Simulation summary

La on a Ga2AsSb(001) substrate
functional: r2SCAN with HSE06 band edges
remark: this method failed a lab check: a barrier's change between two contacts on one III–V crystal; this method failed a lab check: a barrier's change between two nitrides or other such compounds on Si or Ge
φBn: -0.21 eV
φBp: 0.62 eV

RhSn on ZnO(10-10)
functional: DFT-r2SCAN
specific interfacial energy: 1.16 J/m^2

P63/mmc Ti(0001)/Fm-3m RbCl(100) junction
functional: r2SCAN+rVV10
remark: this method failed a lab check: work of separation
separation work: 0.51 J/m^2

VIr on a SiGe(110) substrate
functional: DFT-r2SCAN
specific interfacial energy: 0.48 J/m^2

P21/m MoTe2(001)/P63/mmc Ti2GaC(0001) junction
functional: r2SCAN+rVV10
separation work: 2.22 J/m^2
minimum interfacial distance: 2.71 Å
contact potential difference: -0.01 eV

P-3m1 NiTe2(0001)/Cmcm Pd3S(001) junction
functional: r2SCAN+rVV10
separation work: 1.55 J/m^2
minimum interfacial distance: 2.53 Å
contact potential difference: -0.32 eV

amorphous Nd0.6Sc0.4O1.09N0.27 on GaN
functional: DFT-r2SCAN
remark: a learned potential made the glass
density ρ of the insulating film: 5.545 g/cm3
high-frequency dielectric constant of the insulator: 4.717

P4/mmm TiAl(110)/I4/mmm ZrH2(101) junction
functional: r2SCAN+rVV10
separation work: 2.62 J/m^2
minimum interfacial distance: 1.89 Å
contact potential difference: 0.34 eV